First-principles data

compound & space group & case & method & remark & result & expt. \\
\hline
ordered Hf$_{0.25}$Zr$_{0.75}$O$_{2}$ & #121 & -1.5% biaxial strain in the (110) plane & PET-OMat-S (machine-learned potential) & - & energy relative to the unstrained cell 4.565 meV/atom; mean in-plane stress, positive in tension -4.337 GPa & - \\
ordered Sn$_{0.25}$Ge$_{0.75}$Se & #6 & +1% uniaxial strain along [100] & DFT-LDA & doubtful & mean electron mass 0.18 m_e & - \\
PbMg$_{2}$SeTe$_{2}$ & #8 & - & r2SCAN meta-GGA & - & density 4.765 g/cm³; mean distance to the nearest neighbour 2.735 Å; lattice constant a 16.32 Å; lattice constant b 4.601 Å; lattice constant c 11.04 Å; β of the conventional cell 97.43 ° & - \\
B$_{2}$Al$_{3}$P$_{2}$As$_{3}$ & #44 & - & HSE06 hybrid DFT & - & calculated smallest direct gap 1.117 eV & - \\
PbTiO2Te & Pmm2 & - & rev-vdW-DF2 & - & density 6.662 g/cm³; mean distance to the nearest neighbour 2.244 Å; lattice constant a 3.731 Å; lattice constant b 5.044 Å; lattice constant c 5.492 Å; mean distance from the Te site to its 4 nearest neighbours 2.921 Å & - \\
rhombohedral BaTiO3 & R3m & - & DFT (PBEsol) & - & lowest optical phonon at the zone centre (negative if imaginary) 163.8 cm⁻¹; mean electronic relative permittivity 6.072; long-wavelength refractive index (mean over directions) 2.464 & BaTiO3 (P4mm): electronic permittivity 5.76 (approximate, square of visible refractive index 2.4); BaTiO3 (phase not stated): refractive index 2.42 (at 632.8 nm, above the Curie temperature) \\
Fe$_{3}$NiO$_{4}$ & #47 & +1% biaxial strain in the (001) plane & DFT-LDA & doubtful & net moment 1.7 μB/atom & - \\
Ga4SbP3As2 & Cm & +2% biaxial strain in the (001) plane, other dimensions held & DFT (PBEsol) & - & mean distance to the nearest neighbour 2.436 Å; shortest distance from Ga to its first shell of neighbours 2.379 Å; longest distance from Ga to its first shell of neighbours 2.514 Å & - \\